First-principles data

When F on O's site next to Li on Zn's site in InGaZnO4 [P2/m] (Ga and Zn ordered in rows, charge +2, spin 1, on the O site with 3 In and 1 Zn at a mean 2.12 Å, about C1 symmetry, nucleus: Ga with 5 O at 1.85 to 2.09 Å, 1.97 Å from the atom with the most spin, mean of 2 alike) is calculated with DD-PBE0 on HSE06 geometries (remark: the isotropic part lacks core polarization), the ⁶⁹Ga isotropic hyperfine coupling is -33.2 MHz and the Ga-69 dipolar hyperfine constant A_dip (A∥ = A_iso + 2A_dip) is 0.53 MHz.
We ran HSE06 on Si on Hf's site in a stack of monoclinic HfO2(001) between TaN(001) electrodes (2.5 Å from the electrode's outer plane at interface 1, at a site bonded to 1 N + 6 O, 7.5×10¹³ per cm²) (remark: one site in one model) and found that its number of electrons transferred from the defect to the electrode (Bader) is 0.12 and its net Bader charge of the Si atom is 3.20 e.
When the gas-phase dissociation RuMeCl → RuMe + Cl is calculated with B2GP-PLYP-D3(BJ)//ωB97X-D3(BJ) (remark: not checked against measurements; a ground state's spin is unsure), the BDE(0 K) is 3.62 eV.
When the reaction CH3CH2OH* + Cl* → CH3CH2O* + HCl* on Cu(111) is calculated with rev-vdW-DF2 (remark: not checked against measurements), the reaction energy relative to isolated adsorbed species, without coadsorbate interactions is 1.03 eV.
We ran HSE06 on a vacancy of O in cubic Y2O3 [Ia-3] (in its lowest form at each charge) (remark: the supercell may bias an open shell's anisotropy; not checked against measurements) and found that its hydrostatic strain-induced shift in formation energy for charge state q = +1 at ΔV/V = -1.5%, with EF at the valence band maximum is 10 meV, its hydrostatic strain-induced shift in formation energy for charge state q = +1 at ΔV/V = +1.5%, with EF at the valence band maximum is -16 meV, its ΔEf at -2% biaxial strain in the (001) plane, lowest-energy defect orientation, q = +1, EF = E_VBM is 25 meV, its ΔEf at +2% biaxial strain in the (001) plane, lowest-energy defect orientation, q = +1, EF = E_VBM is 11 meV, its ΔE_form (-1% strain, uniaxial stress ∥ [110], q = +1, EF at VBM, most stable orientation) is -5 meV and its ΔE_form (+1% strain, uniaxial stress ∥ [110], q = +1, EF at VBM, most stable orientation) is -8 meV.
When an isolated pair of neutral O and Na atoms (lowest electronic state found, spin-unrestricted) is calculated with scalar-relativistic r2SCAN, the expectation value of S² at a separation of 1.3 Å is 0.76, the expectation value of S² at a separation of 1.4 Å is 0.76, the expectation value of S² at a separation of 1.5 Å is 0.76 and the expectation value of S² at a separation of 1.6 Å is 0.76.
We ran r2SCAN on a free-standing 1.06 nm thick (110) film of AlIr [Pm-3m] (slab of 5 atomic layers, ordered F adlayer (7.9 atoms/nm²) on the top surface) and found that its optimized spacing between layers 1 and 2, counted from the top surface is 2.162 Å, its optimized spacing between layers 2 and 3, counted from the top surface is 2.095 Å and its optimized spacing between layers 3 and 4, counted from the top surface is 2.113 Å.
When an O atom (bonded to 2 In and 2 Zn at 1.90 to 2.32 Å) in amorphous indium gallium zinc oxide with an atomic ratio of In:Ga:Zn = 10:1:1 (pristine structure from quench run 1) is calculated with LAK on r2SCAN geometries (remark: such values missed their lab check; a learned potential made the glass), the ¹⁷O quadrupolar coupling constant C_Q is 1.84 MHz.
When the gas-phase reaction Mg(acac)2(NCMe) → Mg(acac)2 + MeCN (NCMe: acetonitrile, acac: acetylacetonato) is calculated with PBE0-D3(BJ) (remark: not checked against measurements), the ΔH_diss(298 K) of the bond is 26.1 kJ/mol and the ΔS_rxn at 298 K and 1 bar is 113 J/(mol K).
We ran rev-vdW-DF2 on CH3C on Co(0001) (0.85 nm² of surface per periodic cell) and found that its eΦ at an adsorbate coverage of 5.9 per nm² is 3.80 eV, its Δq_Bader per adsorbate (mean, negative for electron gain) at 5.9 nm⁻² is -0.42 e, its eΦ at an adsorbate coverage of 7.1 per nm² is 3.67 eV, its Δq_Bader per adsorbate (mean, negative for electron gain) at 7.1 nm⁻² is -0.43 e, its eΦ at an adsorbate coverage of 8.2 per nm² is 3.56 eV and its Δq_Bader per adsorbate (mean, negative for electron gain) at 8.2 nm⁻² is -0.42 e.
We ran LDA on polar orthorhombic (Pca21) ZrO2 with In on 12.5% of the cation sites and Nb on 12.5% of the cation sites (no applied stress, one SQS realization with cell contents Zr24In4Nb4O64) (remark: not checked against measurements) and found that its mean high-frequency relative permittivity is 5.66.
We ran HSE06 + transition-state theory with a kT/h prefactor on a Si dangling bond (backed by one Ge, one O and one Si) near the interface of HfO2/SiO2 on Si0.75Ge0.25(001) strained to Si (0.6 Å into the Si0.75Ge0.25 from interface 1, the upper (001) face of Si0.75Ge0.25 against SiO2, total charge 0, reaction: Si-F + H2O → Si-OH + HF) (remark: one path at one site in one model; more than one step, with one saddle converged; not checked against measurements) and found that its log10 of the ZPE-corrected reverse rate constant in s⁻¹ at 125 °C is -4.8 and its log10 of the ZPE-corrected reverse rate constant in s⁻¹ at 400 °C is 2.7.
We ran RPBE ΔSCF on r2SCAN+rVV10 geometries on a surface Ti atom (bonded to 8 Si, and to I and Hf of the adsorbate; level with the adsorbate-free surface's top heavy atom; one of 2 alike) beside intact adsorbed HfI4 on clean C54-TiSi2(001) (coverage = 0.64/nm2) (remark: its lab check passed, but had no case like this; the thin slab distorts; the surface is metastable, as it has a lower form) and found that its Ti 2p3/2 core-level shift with respect to the substrate line is 0.50 eV.
When the dissociative (e,2e) ionization of gas-phase ScCl3(NH3) to NH3⁺ and neutral ScCl3 is calculated with r2SCAN-D4//ωB97X-D3(BJ) (remark: not checked against measurements), the thermochemical onset at 0 K is 11.49 eV.
We ran r2SCAN+rVV10 on one H2 molecule in methylated silica glass (SiCOH) with three Si atoms for every two methyl groups (simulation cell Si27C18O45H54) (lowest-energy interstitial site of one cell, centre 3.07 Å from the nearest pristine host atom, shortest contact with the host H···O 2.88 Å, static configuration) (remark: the glass is a bond-switching model) and found that its sum of the net Bader charges of the molecule's atoms is 0.00 e, its bond length of the molecule is 0.746 Å, its max. atomic displ. (host atoms) is 0.25 Å and its strain energy E_strain of the host glass is 0.01 eV.
When an O atom (bonded to 1 In and 2 Ga; 2.96 Å from the defect) at an O vacancy (charge +2; the missing O was bonded to 2 In and 1 Ga; nearest metals In at 2.2 Å, In at 2.2 Å, Ga at 2.3 Å, Ga at 3.5 Å and Ga at 3.5 Å) in amorphous In-Ga oxide (In:Ga = 1:1) is calculated with LAK on r2SCAN geometries (remark: such values missed their lab check; a learned potential made the glass), the ¹⁷O quadrupolar coupling constant C_Q is 5.81 MHz.
When the gas-phase dissociation ZnCl2(NCMe)⁻ (in loosely held pieces) → ZnCl2⁻ + MeCN (NCMe: acetonitrile) is calculated with ωB97M-V//ωB97X-D3(BJ) (remark: not checked against measurements), the D(0 K) is 0.51 eV.
We ran r2SCAN ΔSCF on r2SCAN+rVV10 geometries on a C atom (in C2H5S; bonded to 2 H, C and S) of reacted EtSH (split into C2H5S (on Si) and H (on Si)) on p(2×2) asymmetric-dimer reconstruction of clean Si(100) (coverage = 0.85/nm2) (remark: not checked against measurements; other products may be lower) and found that its core-level C 1s binding-energy shift (relative to C bonded to 2 H, C and S in gaseous EtSH) is -1.35 eV, its initial-state part of the C 1s shift (relative to C bonded to 2 H, C and S in gaseous EtSH) is 0.64 eV and its final-state (screening) part of the C 1s shift (relative to C bonded to 2 H, C and S in gaseous EtSH) is -1.99 eV.
When gaseous PtF2 (name: platinum difluoride) is calculated with PBE0-D3(BJ)//ωB97X-D3(BJ) (remark: not checked against measurements), the ionization energy without geometry relaxation is 11.40 eV, the adiabatic ionisation energy is 11.30 eV, the E(neutral) − E(anion) with both at the neutral equilibrium geometry is 2.89 eV, the EA_adiab is 3.07 eV and the vertical detachment energy (VDE) of the anion is 3.32 eV.
We ran HISS on an O vacancy with added NH near the a-HfO2/a-In2O3 interface (depth in a-In2O3 = 0.6 Å, relative to interface 1) (remark: one site in one model; shallow levels aren't counted; the passivant doesn't stay bonded at the defect; includes a wider rearrangement of the stack) and found that its equilibrium charge state for EF = E_VBM of a-In2O3 is 4 e and its charge state of lowest formation energy at the conduction band minimum of amorphous In2O3 is 0.00 e.
We ran transition-state theory on optB88-vdW//r2SCAN+rVV10 on RuO4 adsorbed on a full inhibitor layer of HCOOH (bound by HCOOH → CHO2* + ½ H2; 7.6 per nm²) on bare Ru(0001) slab (cell footprint 1.57 nm²) (remark: not checked against measurements; with estimated vibrations) and found that its Arrhenius activation energy for molecular desorption (250 °C) is 1.18 eV, its common logarithm of k_des in s⁻¹ for the molecularly adsorbed species leaving intact at 150 °C is 3.1, its common logarithm of k_des in s⁻¹ for the molecularly adsorbed species leaving intact at 250 °C is 5.8 and its common logarithm of k_des in s⁻¹ for the molecularly adsorbed species leaving intact at 350 °C is 7.6.
We ran harmonic transition-state theory on r2SCAN+rVV10//rev-vdW-DF2 on the formation of surface-bound methylcyclopentadienyl and SiH3 from adsorbed cyclo[C(CH3)(SiH3)CHCHCHCH] on the Si termination of PtSi(011) (lattice constants b < a < c) (remark: the same calculation in rev-vdW-DF2 missed its lab check on barriers) and found that its log10 of the forward rate constant in s⁻¹ at 200 °C is -0.3, its log10 of the forward rate constant in s⁻¹ at 300 °C is 1.9, its log10 of the forward rate constant in s⁻¹ at 400 °C is 3.5, its lg(k_rev/s⁻¹) at 300 °C, site-normalised, unit coverages is -5.5 and its log10 of the fraction of gas-phase collisions with the surface that lead to reaction at 300 °C is 0.0.
When C on Mo's site in 2H-MoS2 [P63/mmc] is calculated with G0W0 from r2SCAN + r2SCAN+rVV10 relaxation energies (remark: not converged with the cell's size; not checked against measurements), the acceptor level (0/-1) above Ev is 0.51 eV.
When benzaldehyde adsorbed on hydroxylated anatase TiO2(001), with 4.7 terminal OH per nm² (coverage 0.78 × 10¹⁴ cm⁻², molecular state) is calculated with r2SCAN+rVV10 (remark: the real surface's reconstruction is left out), the slab deformation energy is 0.07 eV, the adsorbate contribution to the deformation energy is 0.02 eV, the interaction energy between the distorted adsorbate and distorted surface is -1.03 eV and the nonlocal correlation contribution to the adsorption energy (dispersion) is -0.40 eV.